With r2SCAN, we obtain for TiOsSi (Ima2) (r2SCAN-relaxed structure, c < a < b) an areal ballistic conductance for transport normal to the (111) plane of 0.215 ×10¹⁵ S/m².